Calculated properties

## cubic BaGd$_{2}$O$_{4}$ [Fd$\bar{3}$m], neutral interstitial barium, 28-atom cell
DFT-PBEsol results
calculated gap between filled and empty levels: 0.000 eV

## ε-indium monoselenide [P$\bar{6}$m2], rhenium substituting for indium (site 1 of 2), 25% Re
HSE06+D3(BJ) results
calculated gap between filled and empty levels: 0.000 eV
net spin moment of the cell: 0.000 μB
largest spin moment on one atom: 0.000 μB